DFT results

Crystal  Space group  Theory  Result  lab value
SnSbSF₃  Pm  HSE06 hybrid DFT  computed least direct gap 3.22 eV  -
HfSe₂S  P2₁/m  HSE06 hybrid DFT  computed least direct gap 1.36 eV  -
TlGaS2  C2/c  HSE06 hybrid DFT  computed least direct gap 2.82 eV; density 5.12 g/cm³; energy above competing phases 31 meV/atom  TlGaS2 (monoclinic, C2/c): smallest direct gap 2.62 eV (single crystal, low temperature, exciton peak plus estimated exciton binding energy, exciton absorption)
MgRb₂H₂F₂  I4/mmm  r2SCAN meta-GGA  computed least direct gap 3.93 eV  -
scheelite WSrO₄  -  HSE06 hybrid DFT  computed least direct gap 6.07 eV  -
TiSiSe₄  C2/m  HSE06 hybrid DFT  computed least direct gap 1.18 eV  -
YVO4  I41/amd  HSE06 hybrid DFT  computed least direct gap 4.49 eV  band gap 3.7 eV (phosphor host, Eu activated)
AuZnAgI₄  I4̄  HSE06 hybrid DFT  computed least direct gap 2.64 eV  -
BaPdO2  Cmcm  r2SCAN+rVV10  computed least direct gap 1.15 eV  -
PbBaF₆  C2/m  r2SCAN+rVV10  computed least direct gap 3.51 eV  -
CaGeO₃  C2/c  r2SCAN+rVV10  computed least direct gap 3.94 eV  -
Tl2SnP2S6  P-3  HSE06 hybrid DFT  computed least direct gap 1.36 eV  -